Within r²SCAN+rVV10, ZrTe2 in C2/m is found to have a stiffness coefficient c44 of 43.4 GPa, a stiffness coefficient c55 of 36.6 GPa, a stiffness coefficient c66 of 25.6 GPa, a stiffness coefficient c15 of 6.0 GPa, a stiffness coefficient c25 of 4.7 GPa and a stiffness coefficient c35 of -0.8 GPa.
orthorhombic N1 Y3 Zn1 in Cmcm, orthorhombic was studied in r²SCAN, where its stiffness coefficient c11 equals 156 GPa, its stiffness coefficient c12 equals 50.3 GPa, its stiffness coefficient c13 equals 48.8 GPa, its stiffness coefficient c22 equals 127 GPa, its stiffness coefficient c23 equals 50.1 GPa and its stiffness coefficient c33 equals 143 GPa.